Ge4SeS3 [R3m] by DFT (LDA) (remark: doubtful: it includes the strain energy of another functional's geometry) -> energy of mixing from GeSe and GeS in the R3m structure 8.953 meV/atom